Simulation summary

compound, symmetry, method, hole effective mass in the heaviest direction [mₑ], separation ΔE between the top valence band and the next lower band at the hole band edge [eV], minimum CB to CB+1 separation ΔE_min around the CBM [eV], minimum splitting between the top two valence bands near the VBM [eV], magnitude of the exchange splitting of the conduction band edge [eV], splitting between the spin-up and spin-down valence band maxima [eV]
LiGe2N3, No. 36, r2SCAN, 6.05, 0.06, 1.86, 0.00, 0.00, 0.00